When Sn3IrF3 (R-3c) (reaction: uptake_O2) is calculated with the RPA on a reaction (on r2SCAN's orbitals), the RPA energy released on O2 uptake is 5.28 eV per molecule.

When WC-type MoC (reaction: uptake_O2) is calculated with the RPA on a reaction (on r2SCAN's orbitals), the RPA energy released on O2 uptake is 5.55 eV per molecule.